{"compound": "thermal atomic layer deposition of NiSi on the Ni/Si-terminated NiSi(010) surface (axes b < a < c) using Ni(CH2CHCH2)2 followed by SiH3N(CH3)2", "system": "doses: 10 Pa for 2 s then 100 Pa for 10 s, with 5 s purges", "method": "a mean-field microkinetic model on rev-vdW-DF2 (worse than guessing on published processes)", "remark": "this model missed its lab check; growth from the precursor alone may be false; the precursor already loosens a ligand as it lands; the model has no sink for the precursor's carbon, so any that stays limits growth; saturation is unsure, as dense layers rebuild the surface; by-products leave only because the model's crowding weakens their binding; self-limited growth, off the film's composition, with solid SiC favoured; not yet steady", "net Ni loading per cycle at T = 100 °C [atoms/nm²]": 4.3, "net Si loading per cycle at T = 100 °C [atoms/nm²]": 8.6}
{"compound": "thermal ALD of Ni on Ni(111) from Ni(tmeda)Cl2, then CH3CH(CH3)OH", "system": "doses: 10 Pa for 2 s then 100 Pa for 10 s, with 5 s purges, tmeda: tetramethylethylenediamine", "method": "a mean-field microkinetic model on r²SCAN+rVV10//rev-vdW-DF2 (worse than guessing on published processes)", "remark": "this model missed its lab check; the model has no sink for the precursor's carbon, so any that stays limits growth; the precursor may be bound too weakly, as this method favours another spin; no growth of Ni; that may be false, as this functional puts deposition too far uphill", "net Ni loading per cycle at T = 200 °C [atoms/nm²]": 0.00, "net Ni loading per cycle at T = 300 °C [atoms/nm²]": 0.00, "net Ni loading per cycle at T = 400 °C [atoms/nm²]": 0.019}